compound & space group & method & result \\
\hline
rhombohedral Tl2H2Te & R-3m & r2SCAN+rVV10 & electron density of states mass 0.25 m_e; effective density of conduction states at 300 K 3.2e+18 per cm³; distance to the next conduction band 1.09 eV; hole mass 0.39 m_e; hole density of states mass 0.39 m_e; effective density of valence states at 300 K 6e+18 per cm³ \\
tetragonal LiThF5 & I4_1/a & r2SCAN meta-GGA & electron density of states mass 24 m_e; effective density of conduction states at 300 K 3e+21 per cm³; distance to the next conduction band 0.00 eV; hole mass 6.3 m_e; hole density of states mass 6.7 m_e; effective density of valence states at 300 K 4.3e+20 per cm³ \\
β-Mn2V2O7 & C2/m & r2SCAN+U & electron density of states mass 3.6 m_e; effective density of conduction states at 300 K 1.7e+20 per cm³; distance to the next conduction band of its spin 0.11 eV; distance to the conduction bottom of the other spin 0.34 eV; hole mass 1.8 m_e; hole density of states mass 2.9 m_e \\
rhombohedral silver metaniobate & R-3 & r2SCAN meta-GGA & electron density of states mass 6.8 m_e; effective density of conduction states at 300 K 4.4e+20 per cm³; distance to the next conduction band 0.52 eV; hole mass 3.1 m_e; hole density of states mass 9.8 m_e; effective density of valence states at 300 K 7.7e+20 per cm³ \\